Simulation summary

The reaction O-H* + Hf(OiPr)4 → O-Hf(OiPr)3* + iPrOH (Hf(OiPr)4 = tetraisopropoxohafnium) at a full inhibitor layer of bis(dimethylamino)dimethylsilane (bound by SiMe2(NMe2)2 + H* → SiC4H12N* + C2H7N; 1.7 per nm²), less one molecule per cell, on amorphous HfO2 film surface with an areal OH density of 6.7/nm² (1.19 nm² cell, gas at 10 Pa) was studied in transition-state theory on rev-vdW-DF2//r2SCAN+rVV10 (remark: not checked against measurements; crowded by its periodic images; one patch of a glass that a learned potential made; with estimated vibrations), where its E_a(from adsorbed state, 250 °C) in the Arrhenius rate law equals 0.32 eV and its log10(k/s⁻¹) from the adsorbed state at 250 °C equals 10.0.